Computed values

PBEsol gives MgBe5NiO8 [#71] a theoretical band gap E_g of 1.41 eV.